Computed values

formula & space group & case & functional & remark & result \\
\hline
tetragonal rutile stannic oxide & - & Ca(Sn), charge -1, spin 1/2, about Cs symmetry, nucleus: Sn with 6 O at 1.99 to 2.08 Å, 4.77 Å from the atom with the most spin & HSE06 & the isotropic part lacks core polarization & a_iso(¹¹⁹Sn) 12.7 MHz; axial component b of the tin-119 hyperfine tensor (A∥ = A_iso + 2b) 0.26 MHz \\
HfZrO4 & Pc & S on O's site, on the O site with 2 Hf + 2 Zr neighbours at a mean 2.19 Å, net spin 1 μB at charge +5 and 0 μB at charge +4, in a metastable form at charge +4 & r2SCAN & it has rearranged away from the named sites; one charge is never the lowest (negative U); an unsure charge correction; a lower structure may be missing; such values missed their lab check & reorganisation energy λ for q = +4, starting at the q = +5 equilibrium geometry 2.15 eV \\
aluminum nitride (AlN) & - & Zn(Al)–C(N) complex, charge -1, spin 1/2, about C3v symmetry, nucleus: Al with 3 N at 1.89 to 1.92 Å and 1 C at 1.91 Å, 1.91 Å from the atom with the most spin, mean of 3 alike & HSE06 & - & ²⁷Al quadrupolar coupling constant -7.95 MHz; asymmetry parameter η 0.58; net spin within the atom's Voronoi cell 0.010 electrons; PAW-sphere s spin population of the atom -0.003 electrons; integrated p spin density inside the atomic PAW sphere -0.002 electrons; d-orbital spin population in the atom's PAW sphere 0.006 electrons \\
pristine (10-10) surface of wurtzite ZnO & - & ordered monolayer of the carboxylic acid C12H24O2 (R-COOH → RCOO* + H*, R = undecyl, H* on a surface anion) & optB88-vdW on rev-vdW-DF2 geometries & not checked against measurements; a small difference, which magnifies errors & differential reaction energy per molecule from 2.98 to 3.98 molecules/nm² (negative = favorable) -2.6 eV; differential reaction energy per molecule from 3.98 to 4.47 molecules/nm² (negative = favorable) -2.5 eV \\
molybdenum disilicide (MoSi2) & #180 & C40 phase, under uniaxial tensile stress along [2-1-10] & r2SCAN & treated as a metal, though r2SCAN gives it a small gap & transverse strain perpendicular to the loading direction and to [0001] at 15% tensile strain -0.3 %; transverse strain perpendicular to the loading direction and to [0001] at 17.5% tensile strain -0.3 %; transverse strain perpendicular to the loading direction and to [0001] at 20% tensile strain -0.2 %; transverse strain perpendicular to the loading direction and to [0001] at 22.5% tensile strain 0.0 % \\
amorphous InZnO_x (In/Zn = 1/2) & - & O atom (bonded to 2 In and 2 Zn; 2.88 Å from the defect) at an O vacancy (charge 0; the missing O was bonded to 3 In and 2 Zn; nearest metals Zn at 1.6 Å, In at 1.9 Å, In at 2.4 Å, Zn at 2.4 Å and In at 2.7 Å) & r2SCAN & such values missed their lab check; a learned potential made the glass; includes a lasting rearrangement of the glass & ¹⁷O quadrupole coupling constant (C_Q) 3.43 MHz; electric field gradient asymmetry parameter 0.30 \\
(0001)-oriented beta-Si3N4 with surface concentrations of 6.0 NH2/nm2 and 6.0 NH/nm2 & - & reaction N-SiH3* + N2H4 → N-SiH2(NHNH2)* + H2 (co-reactant's ligand exchange; following N-H* + SiH3(NiPr2) → N-SiH3* + HNiPr2; the grafted Si is bonded to one NH of the surface), 1.50 nm² supercell & r²SCAN+rVV10 & the saddle covers only a later part of the step & zero-point energy correction to the activation barrier from the adsorbed state -0.09 eV; ΔZPE‡ relative to the separated reactants -0.05 eV \\
InAlP2 (P-4m2) with Si on 3.12% of the P sites (6.8×10²⁰ cm⁻³) & - & ordered alloy, periodic array of neutral dopants, at the undoped r2SCAN lattice, no spin-orbit coupling & HSE06 on r²SCAN geometries & not checked against measurements & calculated band gap Eg of the undoped host 2.267 eV; energy separation of filled and empty bands in the doped crystal at the calculated k-points 0.347 eV \\